First-principles data

Compound & Space group & System & Functional & Remark & Result \\
\hline
the gas-phase dissociative ionization e⁻ + CoF2(NH2) → CoF(NH2) + F⁺ + 2 e⁻ & - & - & CCSD(T)//ωB97X-D3(BJ) & not checked against measurements & E$_{th}$ (thermochemical, 0 K) 20.87 eV \\
orthorhombic PtSi & Pnma, no. 62 & copper replacing platinum (Cu$_{\mathrm{Pt}}$) & r²SCAN & not checked against measurements; the crystal distorts easily, so it may depend on the cell & relative formation energy of Cu (most stable site = 0) under extreme Pt-rich conditions, at which a native defect forms at no energy cost 0.86 eV; relative formation energy of Cu (most stable site = 0) under extreme Si-rich conditions, at which a native defect forms at no energy cost 0.00 eV; E$_{f}$ − E$_{f}$,min for Cu sites at mid-range chemical potentials 0.30 eV \\
regular Al–O bond near the interface between amorphous InGaZnO$_{4}$ and amorphous Al$_{2}$O$_{3}$ on top of it & - & 0.3 Å into the amorphous InGaZnO4 from interface 1, total charge 0, reaction: among the atoms of Al-O + H2, a step that breaks In-O, Zn-O, Zn-O and H-H and forms Zn-O, Zn-H, Zn-O and O-H & r²SCAN & one path at one site in one model; a more direct path may be much lower; not checked against measurements & transition-state energy relative to the isolated neutral site and gas-phase H$_{2}$ 2.15 eV \\
α-quartz GeO2 & P3121 & interstitial H, charge 0, spin 1/2, about C1 symmetry, nucleus: Ge with 4 O at 1.73 to 1.75 Å, 3.21 Å from the atom with the most spin & PBEsol on HSE06 geometries & this charge is never the stable one; the isotropic part lacks core polarization & isotropic ⁷³Ge hyperfine constant -49.2 MHz; b(⁷³Ge) (hyperfine tensor with A∥ = a + 2b) -0.85 MHz \\
H-terminated Si(111) & - & reaction PH3(g) + H* → PH2* + H2(g) (exchange with a surface group; the two bonds swap partners) at a surface Si atom, 1.15 nm² cell & ωB97M-V//r2SCAN+rVV10 with a CCSD(T) cluster correction & not checked against measurements & adsorption energy before reaction (negative if bound) -0.16 eV; net reaction energy including product desorption, from separated reactants to separated products -0.28 eV; reaction energy from separated reactants to adsorbed products, before desorption -0.33 eV; energy cost of desorbing the gaseous product from the surface 0.05 eV \\
initially bare Pt(111), after adsorbing 30.0 O per nm² & - & removal of one surface atom as Pt(g), 0.80 nm² cell & r2SCAN+rVV10 & not checked against measurements; a rebuilt layer, which a real surface needn't reach; an upper bound; its electronic state is in doubt; r2SCAN+rVV10's magnetism here may be an artefact & lowest removal energy found among the sites, with any ligands supplied by the surface 8.99 eV \\
gaseous Ir(EtCp)2 & - & name: bis(ethylcyclopentadienyl)iridium & ωB97M-V//ωB97X-D3(BJ) & - & C 2p character of the added electron's orbital in the geometry-optimised anion 49 %; Ir 5d character of the added electron's orbital in the geometry-optimised anion 43 %; √⟨r²⟩ of the excess-electron orbital at the anion's equilibrium structure 2.1 Å \\
an isolated pair of neutral W and Bi atoms & - & lowest electronic state found, the interaction energy over the bare nuclei's repulsion & scalar-relativistic r2SCAN & not checked against measurements & screening function at r = 0.45 Å 0.0410; screening function at r = 0.5 Å 0.0316; screening function at r = 0.6 Å 0.0196; screening function at r = 0.7 Å 0.0128; screening function at r = 0.8 Å 0.00855; screening function at r = 0.9 Å 0.00584 \\
freestanding (010)-oriented ZrO$_{2}$ thin film 4 cation layers thick, cut from the ferroelectric orthorhombic Pca2_1 phase & - & polar axis c, with 2 H2O taken up on each face per 27 Å² cell & r2SCAN on r2SCAN+rVV10 geometries & not checked against measurements; it may have no barrier to the lower form; only metastable & energy with respect to the bulk monoclinic (P21/c) phase and isolated H$_{2}$O at 0 K -18.9 meV per cation \\
As in place of one Mo atom 0.6 Å below the Si-terminated Mo3Si(110) surface & - & As relaxes off the site & rev-vdW-DF2 & this method missed its lab check on pure metals & energy change on replacing one molybdenum atom with arsenic drawn from gaseous AsH$_{3}$ less 3/2 H$_{2}$, the removed atom going to solid molybdenum -0.26 eV; segregation energy ΔE$_{seg}$ referenced to a like site 4.1 Å beneath the surface (negative values favour this site) -1.20 eV \\
gas-phase dissociative ionization e⁻ + dmap → (CH3)2NCH2CHO + CH3⁺ + 2 e⁻ & - & parent molecule: 1-dimethylamino-2-propoxyl radical & B2GP-PLYP-D3(BJ)//ωB97X-D3(BJ) & not checked against measurements & E$_{th}$ (thermochemical, 0 K) 10.04 eV \\
interstitial hydrogen in amorphous InGaZnO$_{4}$ quenched at 270 K/ps & - & 168-atom sample no. 1 & HSE06 (relaxed in HSE06) + transition-state theory with r2SCAN prefactors & a learned potential made the glass; the activation energy is too high, to judge by measurements & activation energy E$_{a}$ for diffusion of the defect with charge +1 between 100 and 400 °C 1.35 eV; log10 D$_{0}$ (cm²/s), q = +1, 100–400 °C -0.8 \\
methylated amorphous SiO2 (a model of SiOCH), with 2.8 Si-CH3 and 1.4 OH per nm² & - & bis(ethylcyclopentadienyl)ruthenium adsorbed on a full inhibitor layer of (dimethylamino)trimethylsilane (bound by SiMe3(NMe2) + H* → SiC3H9* + C2H7N; 0.7 per nm²), 1.45 nm² cell & ωB97M-V//r2SCAN+rVV10 & not checked against measurements; one patch of a glass that a learned potential made; the slab may have a lower form & adsorption energy of the intact molecule, negative when bound -0.82 eV \\
a stack of α-In2Se3-type Ga2Se3 (fourfold side up), α-In2Se3-type Ga2Se3 (fourfold side down) and α-In2Se3-type Ga2Se3 (fourfold side down) (bottom to top) in AcBbA BaAcB AbBcA stacking & - & sites lettered from the bottom, anions in capitals & rev-vdW-DF2 with spin-orbit coupling & not checked against measurements; rough, as the gap is nearly or fully closed & valence band maximum at 0.29 of the way from Γ to M relative to the upper vacuum level -6.165 eV; contribution of layer 1 from the bottom to the valence band maximum 0.00 %; contribution of layer 2 from the bottom to the valence band maximum 0.00 %; contribution of layer 3 from the bottom to the valence band maximum 100 %; E$_{CBM}$ at Γ w.r.t. the vacuum above the top surface -6.177 eV; layer 1 character of the conduction-band minimum (bottom layer = 1) 42 % \\
β-Ga2O3 & C2/m & Zr on Ga's site, octahedral Ga site, charge +1, no free-carrier scattering, averaged over directions & r2SCAN + T-matrix and Boltzmann transport & this method missed its lab check on dopants that give free carriers; the defect's scattering is probably a little low & critical defect concentration for a 10% drop in κ$_{L}$ at room temperature 6.2e+19 cm⁻³ \\
hexagonal Cu$_{5}$Ca & P6/mmm, no. 191 & - & r²SCAN & not checked against measurements & resistivity–mean free path product for transport along a, constant-λ approximation 12.5 ×10⁻¹⁶ Ω m²; resistivity–mean free path product for transport along c, constant-λ approximation 6.69 ×10⁻¹⁶ Ω m²; orientation-averaged ρ₀λ figure of merit in the constant-mean-free-path approximation 9.67 ×10⁻¹⁶ Ω m² \\
anatase TiO$_{2}$ supercell of 16 formula units with 1 Ti replaced by Be and 2 H added interstitially & - & lowest arrangement found, stress-free, space group P1, the ideal anatase cell's axes a ≤ b & r2SCAN+rVV10 & not checked against measurements; includes local shifts around the defects & mean Ti polar displacement along the a axis 0.002 Å; average polar displacement of Ti along b 0.013 Å; average polar displacement of Ti along c 0.007 Å; polarization estimated from nominal ionic charges 7.1 μC/cm2 \\
neutral N atom interacting with a neutral Cs atom in vacuum & - & lowest electronic state found, relative to the separate atoms & scalar-relativistic PBE0 & not checked against measurements & E$_{int}$ at R = 0.2 Å 7100.8 eV; E$_{int}$ at R = 0.25 Å 4382.0 eV; E$_{int}$ at R = 0.3 Å 2890.5 eV; E$_{int}$ at R = 0.35 Å 2014.4 eV; E$_{int}$ at R = 0.4 Å 1452.6 eV; E$_{int}$ at R = 0.45 Å 1063.1 eV \\
SiCl$_{3}$CH$_{3}$(a) → CH$_{3}$(a) + SiCl$_{3}$(a) on the nickel (111) surface & - & - & harmonic transition-state theory on rev-vdW-DF2 & this method missed its lab check on barriers; the path may rise further; only an estimate, as no saddle converged; further bonds break past the saddle & log10 k$_{f}$(200 °C) in s⁻¹ 8.3; log10 k$_{f}$(300 °C) in s⁻¹ 8.9; log10 k$_{f}$(400 °C) in s⁻¹ 9.3; log10 of the reverse rate constant in s⁻¹ at 300 °C, per site at unit coverages 2.6; log10 of the reaction probability per gas-surface collision at 300 °C -3.2 \\
fluorine impurity at the CSL Σ3 (112)[1$\bar{1}$0] symmetric tilt boundary in face-centred cubic rhodium & - & one solute atom per 0.71 nm² & RPBE & only its sign in r2SCAN was checked against measurements & solute-induced change in the work of separation per solute atom in the Rice-Wang model, solute staying where cleavage leaves it (negative = embrittling) -1.78 eV \\
XeF2 adsorbed on bare Ti(0001) & - & coverage 0.84 per nm², reacted: split into Xe (unbound) and 2 × F (on Ti), 2 Xe-F bonds opened & r2SCAN+rVV10 & the slab's magnetism is unchecked; the slab's magnetism is probably much exaggerated; some Bader basins are ill defined & q$_{Bader}$(adsorbate), summed over its original atoms -1.64 e \\
tetragonal Al$_{3}$Ru$_{2}$ & I4/mmm, no. 139 & randomly distributed Al vacancies, 12.0 per 100 lattice sites, or 20% of the Al sites & r2SCAN on PBEsol geometries & the lattice partly rebuilt itself on relaxing; a cell changed shape, which a film might not allow; not fully relaxed & approx. Al share of PDOS(E$_{F}$) 3 %; approx. Ru share of PDOS(E$_{F}$) 97 % \\
the gas-phase dissociative electron attachment e⁻ + ZrCl3(O2CH) → ZrCl2(O2CH) + Cl⁻ & - & - & r2SCAN-D4//ωB97X-D3(BJ) & not checked against measurements & E$_{th}$ (thermochemical, 0 K) 1.20 eV \\
3C-SiC (F-43m) with Sb on 3.7% of the Si sites (1.8×10²¹ cm⁻³) & - & periodic array of neutral dopants, at the undoped r2SCAN lattice, no spin-orbit coupling & r²SCAN & the same calculation in HSE06 missed its lab check & calculated change in E$_{g}$ on adding as many electrons to the undoped host in jellium -0.016 eV; m*$_{opt}$ (undoped host + jellium, same electron concentration) 0.380 m₀; unscreened plasma energy E$_{p}$ of the undoped host with an equal conduction-electron density on a uniform positive background 2.55 eV \\
gas-phase reaction Zr(MeCp)(NH2)3 → Zr(MeCp)(NH2)2 + NH2 & - & - & PBE0-D3(BJ) & not checked against measurements & enthalpy of bond dissociation at 298 K 382.8 kJ mol⁻¹; molar reaction entropy Δ_rS_m at 298 K and 1 bar 173 J/(mol K) \\
β-Si3N4 & P63/m & B on Si's site next to O on N's site, charge -1, spin 1/2, on the N site with 3 Si at a mean 1.74 Å, about C1 symmetry, nucleus: Si with 4 N at 1.72 to 1.76 Å, 3.1 Å from the atom with the most spin & DD-PBE0 on HSE06 geometries & this charge is never the stable one; the isotropic part lacks core polarization & ²⁹Si a$_{iso}$ -87.7 MHz; A$_{dip}$(²⁹Si) (A∥ = A$_{iso}$ + 2A_dip) -3.94 MHz \\
AlMe3 adsorbed on GaN(0001), with three Cl for every four top Ga atoms & - & coverage 0.95 per nm², reacted: split into AlC2H6Cl (with Cl from the surface, unbound) and CH3 (on Ga), 1 Al-C bond opened & RPBE-D3//r2SCAN+rVV10 & not checked against measurements; the slab has an unscreened polarization field; counts from the monomer, though the vapour can be largely dimers; other products may be lower & E$_{ads}$ for reactive adsorption from the gas phase (negative if exothermic) -1.04 eV \\
*NH$_{3}$ → *NH$_{2}$ + *H on Mo(110) predosed with oxygen to 8.0 atoms nm⁻² & - & 1.12 nm² cell & rev-vdW-DF2 & this method missed its lab check on clean surfaces' barriers & transition-state energy relative to the adsorbed reactant 0.97 eV; reverse barrier height, E$_{b}$,rev, from products at infinite separation on the surface 1.29 eV; transition-state energy relative to that on the clean surface, both referenced to the gas phase 0.16 eV \\
amorphous ternary oxide containing indium and gallium in a mole ratio of 1 to 5 & - & In atom (bonded to 6 O; 3.13 Å from the defect) at interstitial H (charge -1; as H on metal; nearest metals Ga at 1.6 Å, Ga at 2.0 Å, Ga at 2.4 Å, In at 3.1 Å and Ga at 3.2 Å) & r²SCAN & such values missed their lab check, which had only other elements; a learned potential made the glass; usually not the lowest form at this charge & ¹¹⁵In C_Q 139 MHz; asymmetry parameter of the nuclear quadrupole interaction 0.54 \\
SiGe (F-43m) with Bi on 3.12% of the Ge sites (7.3×10²⁰ cm⁻³) & - & ordered alloy, periodic array of neutral dopants, at the undoped r2SCAN lattice, no spin-orbit coupling & r²SCAN & not checked against measurements & undoped-host L-valley offset E$_{L}$ − E$_{c}$ 0.421 eV; doping-induced shift of the L valley relative to the conduction band edge 0.031 eV \\
gas-phase reaction Zn(C2H5)(hfac) → Zn(hfac) + C2H5 & - & hfac: hexafluoroacetylacetonate & ωB97M-V//PBE0-D3(BJ) & not checked against measurements & molar enthalpy of reaction at 298 K 286.9 kJ mol⁻¹ \\
HfO$_{2}$ in the polar orthorhombic Pca2_1 phase & - & (101) film at +3% biaxial strain, single domain, axis 1 the long one and 3 along the polarization as counted from fluorite & LDA & not checked against measurements; functionals disagree widely & out-of-plane d$_{33}$,f of a substrate-clamped film -1.72 pm/V \\